formula & symmetry & method & DOS near E$_{F}$ (about ±0.4 eV) [states/eV per atom] & largest atomic spin magnetic moment [Bohr magnetons] \\
\hline
Mo1 O4 Sn1 & Cmmm & PBE & 0.406 & 1.469 \\